Calculated properties

According to HSE06 on r²SCAN geometries, a Ga atom (bonded to 4 O; to 5 O without the defect; 2.55 Å from the defect) at an O vacancy holding one H (charge +1; as H on metal; the missing O was bonded to 1 In, 2 Ga and 1 Zn; nearest metals Ga at 1.7 Å, In at 2.5 Å, Ga at 2.6 Å, Zn at 2.7 Å and Ga at 3.4 Å) in amorphous InGaZnO4 of low density (5.53 g/cm³) (remark: such values missed their lab check; a learned potential made the glass) has a ⁷¹Ga NMR quadrupolar coupling parameter C_Q of -9.8 MHz.